Calculated properties

r²SCAN predicts that BiTh2N2 in I4/mmm, tetragonal has a reflectivity (450 nm) of 30 %, a reflectivity (550 nm) of 21 %, a reflectivity (633 nm) of 15 % and a reflectivity (650 nm) of 14 %.

r²SCAN gives Ag2MnCr2Se6 in C2/m, monoclinic a hole effective mass at 11° from the a axis of 0.27 m0, a mh* along b of 0.86 m0 and an effective mass of holes at 11° to the ab-plane normal of 1.5 m0.

r²SCAN gives MnCo3B4 in Pm, monoclinic an electronic density of states at the Fermi level N(EF) of 0.44 per eV per atom.

r2SCAN+U predicts that MnSe3O9 in Cc, monoclinic has a splitting between the top valence band and the next same-spin band of 0.03 eV.

r2SCAN+rVV10 predicts that La8P3Se5 in R-3m, rhombohedral has a bulk elastic modulus of 76 GPa.

r²SCAN gives BaCuPd2F8 in P-1 an elastic shear modulus of 17.9 GPa, a modulus of elasticity of 48.1 GPa, a Poisson's ratio σ of 0.34, a theoretical density of 5.26 g/cm3, a bulk modulus B of 41.2 GPa and an elastic anisotropy index Aᵁ of 3.1.

r²SCAN gives WRe3Be8 in P3m1, trigonal an E_form of -0.40 eV per atom.

r2SCAN+rVV10 predicts that N4I in Pna21, orthorhombic has an electronic density of states at the Fermi level N(EF) of 0.049 per eV per atom.

r2SCAN+rVV10 predicts that RbKFe2S4 in C2, monoclinic has an E_above_hull of 3 meV per atom, an atomisation energy per atom of 4.03 eV per atom and a theoretical density of 3.01 g/cm3.

r²SCAN gives Na3Mn2SbS6 in C2/m, monoclinic a net magnetic moment μ of 0.00 μB per atom.

r²SCAN gives Mn2FeGa3 in Cmce, orthorhombic an elastic constant C44 of 97.5 GPa, an elastic constant C55 of 80.5 GPa and an elastic constant C66 of 83.0 GPa.

r2SCAN+U+rVV10 gives tolbachite (cupric chloride) in C2/m, monoclinic a mean Cu Bader volume of 10.9 Å^3 and a mean Cl Bader volume of 26.2 Å^3.